DFT results

[DD-r2SCAN] m-hafnium(IV) oxide, H in an interstitial position complexed with N in an interstitial position, M_tot = 1 μ_B at q = +3, M_tot = 0 μ_B at q = +2, metastable state at q = +2 (remark: the pair isn't bound at some charges; such values missed their lab check): full width at half maximum of the emission band at 0 K for electron capture at charge +3 = 0.49 eV
[HISS] beta-Si3N4 (P63/m), interstitial Ti, net spin 2 μB at charge 0 and 1 μB at charge -1, in a metastable form at charge 0 (remark: one charge is never the lowest (negative U); such values missed their lab check): free-to-bound emission linewidth at 0 K (hole capture in charge state -1) = 0.51 eV
[HISS] 4H-SiC (P63mc), vacancy of C, on the quasi-cubic site of C, net spin 0 μB at charge 0 and 1 μB at charge -1 (remark: one charge is never the lowest (negative U); such values missed their lab check): free-to-bound emission linewidth at 0 K (hole capture in charge state -1) = 0.42 eV
[r²SCAN] gallium mononitride, Ga-site vacancy complexed with H in an interstitial position, N↑ − N↓ equivalent to 1 μB at q = +1 and 2 μB at q = 0 (remark: the spin is unsure; may be a broken-symmetry spin state; such values missed their lab check): full width at half maximum of the emission band at 0 K for electron capture at charge +1 = 0.33 eV